We ran rev-vdW-DF2 on a neutral O vacancy (next to 4 Sn) in ordered Sn$_{0.5}$Ge$_{0.5}$O in P4/nmm (32 atoms/cell) and found that its average outward relaxation of the first-neighbor shell around the defect is -0.065 Å and its max. displacement of host atoms is 0.091 Å.
We ran GGA-PBEsol on a neutral Ga vacancy in ScInGaN3 in Imm2 (under -2.4% of biaxial strain in the (001) plane ({001} on the underlying tetragonal axes), 30-atom cell) and found that its average outward relaxation of the first-neighbor shell around the defect is 0.372 Å and its max. displacement of host atoms is 0.385 Å.
When a neutral As-on-Sb antisite defect in SbAs$_4$ in C2/m (30 atoms/cell) is calculated with GGA-PBE, the average outward relaxation of the first-neighbor shell around the defect is -0.070 Å and the max. displacement of host atoms is 0.141 Å.
When a neutral S vacancy in 1T-NbS2 in P-3m1 (under +1% of biaxial strain in the (0001) plane, 27-atom cell) is calculated with PBE+D3(BJ), the average outward relaxation of the first-neighbor shell around the defect is 0.367 Å and the max. displacement of host atoms is 0.393 Å.